Computed values

Crystal & Case & Theory & Remark & Result \\
\hline
bare Si0.5Ge0.5(100), with buckled dimers (p(2×2)) & O atom (bonded to Mo) of intact adsorbed MoO2Cl2, coverage 0.82 per nm² & PBEsol ΔSCF on r2SCAN+rVV10 geometries & its lab check passed, but had no case like this; one random arrangement of the alloy; at best metastable, as a reacted form is lower; less sure, as electrons probably drifted into a level that the hole pulls down & binding energy E_b of the oxygen 1s level with respect to the vacuum level of the surface without adsorbates (calibrated to one measured line) 536.00 eV \\
Int-1 of aqueous Hf–O bond breaking in the HfO2 model cluster Hf(OH)F2–OHf(OH)3 by H2O2 (no O–O cleavage) & 3 further explicit waters, etchant at 1 mol/L, a path on which the metal first binds the new group; at this point: with the bond whole and a new group other than water on the metal & ωB97M-V/SMD//B3LYP-D4 & - & Wiberg bond order (WBO) of the hafnium–oxygen bond to the leaving group 0.48; q_IAO(central Hf) 1.82 e; IAO charge on the leaving O -0.82 e \\